With HSE06@PBE, we obtain for a 2D slab of As$_4$S$_3$Te$_3$ in Cm, monoclinic (2 layers) a calculated smallest direct gap of 0.655 eV.